Calculated properties

- WAl3 (#25), neutral W vacancy, simulation box of 32 atoms: HISS DOS near EF (about ±0.4 eV) 0.187 states/eV per atom